MoP in P-6m2, -2% biaxial strain in the (11-20) plane; LDA; average DOS within approximately ±0.2 eV of the Fermi level: 0.418 states/eV per atom; mean Fermi speed: 5.899 10⁵ m/s
ZrNbSiGe in #47, biaxially strained by -0.5% in the (100) plane; optB88-vdW; average DOS within approximately ±0.2 eV of the Fermi level: 0.581 states/eV per atom; mean Fermi speed: 5.264 10⁵ m/s
barium lead gold arsenide (BaPbAu2As2) in #164; PBEsol; volume: 24.6 Å^3/atom
CmSe2 in #129; r²SCAN; magnetic moment per atom: 2.32 μB per atom
UPd2Ga2 intermetallic in #139; HSE06; ΔE_f: -0.79 eV atom⁻¹
Sc2Ni8ZnAu intermetallic in #115; PET-OMat-S (machine-learned potential); ΔE_f: -0.41 eV atom⁻¹
InGa5AsP5 in #156; PBEsol; electron effective mass m*: 0.11 m₀
C20H28Cl2O4 in #14; r²SCAN+D3(BJ); ΔE_f: -0.28 eV atom⁻¹